First-principles data

| Formula | Symmetry | System | Functional | Remark | Result |
|---|---|---|---|---|---|
| monoclinic HfO2 | P21/c | Li on Hf's site, net spin 1 μB at charge -2 and 0 μB at charge -3 | DD-r²SCAN | one charge is never the lowest (negative U); the host also self-traps holes; such values missed their lab check | optical ionization energy (vertical) for hole detrapping from charge -2 3.49 eV |
| monoclinic zirconia | - | tellurium on the oxygen site, O site with Zr coordination number 4 and average bond distance 2.21 Å, supercell moment 0 μB for charge +6, 1 μB for charge +5 | HSE | it has rearranged away from the named sites; one charge is never the lowest (negative U); an unsure charge correction; the host also self-traps holes; such energies were too low in their lab check | optical ionization energy (vertical) for hole detrapping from charge +6 3.65 eV |
| beta-silicon nitride | P6₃/m, No. 176 | selenium on the nitrogen site, 3-fold Si-coordinated N site, mean distance 1.73 Å, total magnetic moment 0 μB for q = +1 and 1 μB for q = 0, metastable configuration for q = +1 | r²SCAN | one charge is never the lowest (negative U); such energies were too low in their lab check | vertical defect-to-conduction-band transition energy, initial charge 0 4.24 eV; vertical luminescence energy for valence-band hole capture, initial defect charge 0 0.75 eV |